{"compound": "La2CdGe", "space_group": "Amm2, orthorhombic", "method": "r²SCAN", "remark": "doubtful: it includes the strain energy of another functional's geometry", "heat of formation [eV atom⁻¹]": -0.64}
{"compound": "ordered AlP0.5As0.25Sb0.25", "space_group": "Cm, monoclinic", "method": "WC", "remark": "doubtful: it includes the strain energy of another functional's geometry", "heat of formation [eV atom⁻¹]": -0.41}
{"compound": "ScGaSe2Te", "space_group": "R3m, rhombohedral", "method": "vdW-DF-C09", "remark": "doubtful: it includes the strain energy of another functional's geometry", "heat of formation [eV atom⁻¹]": -1.00}
{"compound": "CrFeB2", "space_group": "Pmc21", "method": "PBE", "remark": "doubtful: it includes the strain energy of another functional's geometry", "heat of formation [eV atom⁻¹]": -0.43}
{"compound": "Si2C3", "space_group": "R3m, rhombohedral", "method": "PET-MAD-S 1.6 (machine-learned potential)", "remark": "doubtful: it includes the strain energy of another functional's geometry", "heat of formation [eV atom⁻¹]": 0.41}
{"compound": "Nb2CSn MAX phase", "space_group": "P63/mmc", "method": "PBEsol", "heat of formation [eV atom⁻¹]": -0.55}
{"compound": "vacancy-ordered double perovskite cesium hexachlorostannate", "method": "PBEsol", "remark": "doubtful: it includes the strain energy of another functional's geometry", "heat of formation [eV atom⁻¹]": -1.62}
{"compound": "Pt2GeNi", "space_group": "Pmn21", "method": "r2SCAN+rVV10", "remark": "doubtful: it includes the strain energy of another functional's geometry", "heat of formation [eV atom⁻¹]": -0.18}
{"compound": "BaFe2HfO6", "space_group": "R32, rhombohedral", "method": "PBEsol", "heat of formation [eV atom⁻¹]": -2.13}
{"compound": "CuCl2", "space_group": "Fm-3m", "method": "PBE+D3", "remark": "doubtful: it includes the strain energy of another functional's geometry", "heat of formation [eV atom⁻¹]": -0.07, "experiment": "CuCl2 (C2/m): formation enthalpy = -220.1 kJ/mol (298 K)"}
{"compound": "SnReS4", "space_group": "P3m1", "method": "PBE", "remark": "doubtful: it includes the strain energy of another functional's geometry", "heat of formation [eV atom⁻¹]": -0.16}
{"compound": "Ba2CuWO6", "space_group": "I4/mmm, tetragonal", "method": "PBEsol", "heat of formation [eV atom⁻¹]": -2.29}
{"compound": "HfTaGeO6", "space_group": "Imm2, orthorhombic", "method": "r²SCAN", "heat of formation [eV atom⁻¹]": -2.64}
{"compound": "Ti3IrSi4", "space_group": "Pm, monoclinic", "method": "PBE", "remark": "doubtful: it includes the strain energy of another functional's geometry", "heat of formation [eV atom⁻¹]": -0.61}
{"compound": "Pb3Sn2ZnS6", "space_group": "P4mm, tetragonal", "method": "LDA", "remark": "doubtful: it includes the strain energy of another functional's geometry", "heat of formation [eV atom⁻¹]": -0.57}
{"compound": "ordered Ta0.5Nb0.5N", "space_group": "P-6m2, hexagonal", "method": "PET-OMAD-S (machine-learned potential)", "heat of formation [eV atom⁻¹]": -1.32}
{"compound": "Ag4CrO4", "space_group": "Cmcm, orthorhombic", "method": "PBE+U", "heat of formation [eV atom⁻¹]": -0.74}
{"compound": "ordered Ta0.4Nb0.6P", "space_group": "C2/m, monoclinic", "method": "r²SCAN", "heat of formation [eV atom⁻¹]": -0.64}
{"compound": "CoPd3GeSi3", "space_group": "Pm, monoclinic", "method": "PET-OMat-S (machine-learned potential)", "heat of formation [eV atom⁻¹]": -0.48}
{"compound": "RuCo2PdSi8", "space_group": "Pmmm", "method": "MACE-MPA-0 (machine-learned potential)", "heat of formation [eV atom⁻¹]": -0.38}
{"compound": "TaSbO5", "space_group": "P1, triclinic", "system": "P1 ordering, 67% unlike pairs", "method": "PBEsol", "heat of formation [eV atom⁻¹]": -2.07}
{"compound": "CuBi2AlSe5", "space_group": "P3m1, trigonal", "method": "rVV10", "remark": "doubtful: it includes the strain energy of another functional's geometry", "heat of formation [eV atom⁻¹]": -0.34}
{"compound": "Fe4Co", "space_group": "R-3m, rhombohedral", "method": "BLYP", "remark": "doubtful: it includes the strain energy of another functional's geometry", "heat of formation [eV atom⁻¹]": -0.04}
{"compound": "HT-clinoenstatite magnesium metasilicate", "method": "PBE", "heat of formation [eV atom⁻¹]": -2.83, "experiment": "MgSiO3 (enstatite (orthorhombic), Pbca): formation enthalpy = -1546.8 kJ/mol (298.15 K)"}